Simulation summary

When triclinic AgSn4(PO4)6 in P-1 is calculated with DFT-r2SCAN, the elastic constant (C24) is -6.6 GPa, the elastic constant (C25) is -9.1 GPa, the elastic constant (C26) is -2.2 GPa, the elastic constant (C34) is 4.3 GPa, the elastic constant (C35) is -6.0 GPa and the elastic constant (C36) is -7.6 GPa.